monoclinic ZrO2, silicon–yttrium complex (Si_Zr–Y_Zr), charge 0, spin 1/2, about C1 symmetry, nucleus: Zr with 7 O at 2.05 to 2.22 Å, 2.19 Å from the atom with the most spin / HSE06 (remark: a lower, rearranged state exists; the isotropic part is numerically unsure by about 3 MHz; the isotropic part lacks core polarization) / ⁹¹Zr principal hyperfine coupling constant of smallest magnitude 12.6 MHz / ⁹¹Zr hyperfine interaction tensor eigenvalue of second-largest magnitude 14.7 MHz / ⁹¹Zr hyperfine interaction tensor eigenvalue of greatest magnitude 15.8 MHz